First-principles data

With PBEsol on HSE06 geometries, we obtain for the complex formed by a N interstitial and Al-site B in AlN (charge +1, spin 1, about Cs symmetry, nucleus: Al with 4 N at 1.84 to 2.02 Å, 2.02 Å from the atom with the most spin) (remark: the ground state is unsure; the isotropic part lacks core polarization) an isotropic ²⁷Al hyperfine coupling a of 5.16 MHz and an axial ²⁷Al hyperfine coupling b (A∥ = a + 2b) of 2.29 MHz.

With HSE06, we obtain for Al-site Ir in corundum (Al$_2$O$_3$) (charge -1, spin 1/2, about C1 symmetry, nucleus: Al with 6 O at 1.82 to 2.03 Å, 2.75 Å from the atom with the most spin) (remark: the isotropic part lacks core polarization) an isotropic ²⁷Al hyperfine coupling a of -5.62 MHz and an axial ²⁷Al hyperfine coupling b (A∥ = a + 2b) of 0.74 MHz.